{"compound": "gas-phase reaction ZnCl(NiPr2) → ZnCl(NHiPr) + propene", "method": "transition-state theory on ωB97M(2)//PBE0-D3(BJ)", "remark": "not checked against measurements", "decadic logarithm of k∞ in s⁻¹ at a temperature of 200 °C": -17.1, "decadic logarithm of k∞ in s⁻¹ at a temperature of 300 °C": -11.9, "decadic logarithm of k∞ in s⁻¹ at a temperature of 400 °C": -8.1}
{"compound": "bare monoclinic HfO2(-111)", "system": "surface Hf atom (bonded to 6 O, and to O of the adsorbate; 1.3 Å below the adsorbate-free surface's top heavy atom) beside intact adsorbed H2O, coverage 0.76 per nm²", "method": "PBEsol ΔSCF on r2SCAN+rVV10 geometries", "remark": "its lab check passed, but had no case like this; its calibration, in a metal, may not carry over; at best metastable, as a reacted form is lower; less sure for a transition metal in a compound", "Hf 4f7/2 XPS binding energy referred to the vacuum level of the surface before adsorption and calibrated to a single measured peak [eV]": 21.32}